A surface Al atom (bonded to 3 N; 2.0 Å below the adsorbate-free surface's top heavy atom) beside reacted ZnEt2 (split into C2H5Zn (on F) and C2H5 (on Al)) on AlN(0001) surface with three F atoms per four surface Al atoms (coverage 1.00 per nm²) was studied in r2SCAN ΔSCF on r2SCAN+rVV10 geometries (remark: its lab check passed, but had no case like this; the slab has an unscreened polarization field; the slab's own field lowers the top's lines by roughly 0.55 eV against the substrate's; other products may be lower), where its Al 2p3/2 core-level shift excluding final-state screening, relative to the same line of the substrate equals 0.52 eV.